| formula | symmetry | system | functional | remark | result |
|---|---|---|---|---|---|
| tetragonal chromium monoboride | - | shear strain of +4.5% between the [110] and [001] directions | r2SCAN | - | density of states within about 0.2 eV of the Fermi level 0.505 states/eV per atom; energy relative to the unstrained cell 12.52 meV/atom; shear stress 10.82 GPa |
| Sc2Al | P63/mmc, no. 194 | keeping the Sc2In lattice | PW91 | - | density of states within about 0.2 eV of the Fermi level 1.298 states/eV per atom |
| Ti4Al2CN | P-3m1, no. 164 | keeping the Zr4Al2CN lattice | MS2 | - | density of states within about 0.2 eV of the Fermi level 0.470 states/eV per atom |
| In2SbF | P-6m2, no. 187 | - | LDA | - | density of states within about 0.2 eV of the Fermi level 0.411 states/eV per atom |
| 1T-platinum ditelluride | - | uniaxial [0001] strain of +1% | rev-vdW-DF2 | - | density of states within about 0.2 eV of the Fermi level 0.435 states/eV per atom; mean Fermi velocity 5.584 10⁵ m/s; energy relative to the unstrained cell 0.329 meV/atom; uniaxial stress, positive in tension 0.367 GPa |
| ZrV3C4 | R-3m | on the lattice of ZrNb3C4 | PBEsol | - | density of states within about 0.2 eV of the Fermi level 0.629 states/eV per atom |
| tin | Pm-3m, no. 221 | - | PBEsol | doubtful | density of states within about 0.2 eV of the Fermi level 0.568 states/eV per atom; mean Fermi velocity 13.45 10⁵ m/s |
| MnNiSbI | P3m1, no. 156 | - | PBEsol | - | density of states within about 0.2 eV of the Fermi level 0.539 states/eV per atom; mean Fermi velocity 3.736 10⁵ m/s; spin polarisation near the Fermi level 20.67 %; largest spin moment on one atom 3.437 μB |